fct PtCo, neutral platinum on the cobalt site, 32-atom cell, Co-rich by MACE-MPA-0 (machine-learned potential) → ΔE<sub>f</sub> 0.38 eV
B33 ZrNi (Cmcm), (010) surface, 9.9 Å film by DFT-LDA → work function Φ 3.87 eV
Si<sub>5</sub>C<sub>3</sub>Ge<sub>2</sub> (P3m1, #156), neutral silicon on the carbon site (site 1 of 3), 30-atom cell by DFT (PBE) → density of electronic states g(E) within roughly 0.4 eV on either side of the Fermi level 0.220 states/eV per atom
4H-silver by LAK → density of electronic states g(E) within roughly 0.4 eV on either side of the Fermi level 0.271 states/eV per atom
Sn<sub>3</sub>SSe<sub>5</sub>, 2D sheet by PBEsol+D3(BJ) → hole effective mass (harmonic mean over directions) 0.385 m_e
Ge3Si3N8 (P-6), neutral Ge vacancy, 42-atom cell by DFT (PBE) (remark: doubtful: the moment doesn't fit the electron count, so bands are partly filled on this k-mesh) → total spin magnetic moment of the cell 2.846 μ_B, max. atomic spin moment m<sub>s</sub> 0.459 μ_B
SnGeSb<sub>4</sub>Te<sub>4</sub>Se<sub>4</sub>, 2D sheet by r2SCAN meta-GGA → electron affinity (EA) 4.59 eV
LiLaOS (P4/nmm, #129), lanthanum-site hafnium, 12.5% Hf by DFT (PBE) → total spin magnetic moment of the cell 1.001 μ_B